DFT results

Crystal, Space group, Functional, Result
GeVTe3, P-1, r2SCAN+rVV10, elastic constant C45 0.1 GPa; elastic constant C46 -4.7 GPa; elastic constant C56 -0.2 GPa
AlPd4Y2Si3, P-4m2, r2SCAN, elastic constant C11 204 GPa; elastic constant C12 84.6 GPa; elastic constant C13 118 GPa; elastic constant C33 195 GPa; elastic constant C44 61.2 GPa; elastic constant C66 42.8 GPa